Computed values

crystal & symmetry & case & functional & remark & result \\
\hline
splitting of adsorbed MoOCl$_4$ into adsorbed MoCl$_4$ and one oxygen adatom on the silicon-terminated (10$\bar{1}$1) plane of hexagonal MoSi$_2$ & - & - & optB88-vdW//rev-vdW-DF2 & the same calculation in rev-vdW-DF2 missed its lab check; it probably has a faster way to split; only an estimate, as no saddle converged; further bonds break past the saddle & transition-state energy relative to the adsorbed reactant 0.69 eV; energy of the activated complex relative to the reactant in the gas phase -2.58 eV \\
gas-phase reaction Al(CH3)2Cp → Al(CH3)2 + Cp & - & - & a collision-limit estimate on r²SCAN-D4//PBE0-D3(BJ) with Lindemann falloff & not checked against measurements & log10 of the upper-bound rate coefficient in s⁻¹ (300 °C, 100 Pa N$_2$ buffer gas) -9.4 \\
the reaction Al(C2H5)2* + TiF4* → Al(C2H5)2F* + TiF3* on Al-terminated Al3Ti(110) & - & - & harmonic transition-state theory on r²SCAN+rVV10//rev-vdW-DF2 & the same calculation in rev-vdW-DF2 missed its lab check on barriers; may include the slab's own magnetism; further bonds break past the saddle & log10 of the reverse rate coefficient in s⁻¹ per surface site at 300 °C, for unit coverages of the reacting species 10.8 \\
rutile (TiO$_2$) & - & substitutional Pb impurity at the Ti site, under the most favourable growth conditions for the dopant, Δμ_Pb = -1.73 eV and Δμ_Ti = -7.76 eV relative to the elemental phases & r²SCAN with HSE06 band edges & not checked against measurements & formation energy at the VBM for charge state 0 1.77 eV; formation energy at the VBM for charge state -1 4.51 eV; formation energy at the VBM for charge state -2 6.95 eV; formation energy ΔE$_f$ with the Fermi level at the center of the bandgap 1.77 eV \\
BuSH adsorbed on α-cristobalite SiO2(101) with 4.9 single silanols per nm² & - & undissociated, 0.61 molecules/nm² & r²SCAN+rVV10 & - & net Bader charge of the adsorbate 0.05 e; VL shift upon adsorption -0.26 eV \\
ZrN & Fm$\bar{3}$m, no. 225 & under (111)[11$\bar{2}$] shear, all other stress components relaxed & GGA-PBEsol & not checked against measurements; in r2SCAN an instability sets in before the peak & engineering shear strain γ$_m$ corresponding to the stress maximum 45.5 % \\
GaN(0001) with H$_2$O on one quarter of the topmost Ga atoms and OH on all the others & - & band of the torsion of OH bonded to Ga (mixed with the Ga-O stretch of OH bonded to Ga; torsion of OH2 bonded to Ga; the highest in wavenumber of 4 such; one mode per cell), simulation cell of 1.0 nm² & GGA-PBEsol & not checked against measurements; the slab has an unscreened polarization field & IR intensity per cell with the field normal to the surface 0.0 km/mol \\
amorphous InGaZnO$_4$ quenched at 3 K/ps & - & H atom (neighbours Zn at 1.65 Å (which has 3 O), Ga at 1.76 Å (3 O); nearest O at 2.73 and 2.75 Å; H at 2.27 Å) at an O vacancy holding two H (charge 0; as two H on metals; the missing O was bonded to 2 In, 1 Ga and 1 Zn; nearest metals Ga at 1.7 Å, Zn at 2.0 Å, In at 2.2 Å, In at 2.6 Å and Zn at 3.3 Å) & HSE06 on r²SCAN geometries & such values missed their lab check, which had only other elements; a learned potential made the glass & electric quadrupole coupling constant C_Q of the ²H nucleus 0.059 MHz; electric field gradient asymmetry parameter 0.43 \\
amorphous In2O3 & - & In atom (bonded to 6 O at 2.05 to 2.25 Å), defect-free, quenched sample 4 & r²SCAN with semicore states & such values missed their lab check, which had only other elements; a learned potential made the glass; the sign means little, as η is near 1 & ¹¹⁵In quadrupolar coupling constant C_Q -169 MHz \\
amorphous HfO$_2$ surface with an OH density of 6.7 nm⁻² & - & reaction [C4H10O3P]H* + Ru(EtCp)2 → [C4H10O3P]Ru(EtCp)* + EtCpH (Ru(EtCp)2 = bis(ethylcyclopentadienyl)ruthenium) at a full inhibitor layer of butylphosphonic acid (bound by BuPO3H2 + OH* → PC4H10O3* + H2O; 3.3 per nm²), supercell area of 1.19 nm² & optB88-vdW//r²SCAN+rVV10 & not checked against measurements; one patch of a glass that a learned potential made & adsorbed-product state energy with respect to the isolated reactants 0.58 eV; ΔE, separated reactants → separated products 1.52 eV \\
TaCl$_3$* dissociation to TaCl$_2$* + Cl* over ε-TaN(10$\bar{1}$1) with N termination & - & - & rev-vdW-DF2 & - & length of the breaking Ta-Cl bond in the transition state 3.25 angstrom; abs(ν$_{imag}$) at the TS, rigid slab 76 cm^-1; net QTAIM charge on the adsorbate in the transition state -0.24 e; ZPE difference between transition state and initial state -0.01 eV \\
gas-phase reaction BCl3(NMe3) → BCl3 + NMe3 & - & - & ωB97M-V//PBE0-D3(BJ) & this method missed its lab check & BDE at 298 K 131.6 kJ mol⁻¹; free energy change ΔG for the reaction at 298 K, 1 bar 77 kJ mol⁻¹; free energy change ΔG for the reaction at 500 K, 1 bar 40 kJ mol⁻¹; free energy change ΔG for the reaction at 700 K, 1 bar 4 kJ mol⁻¹ \\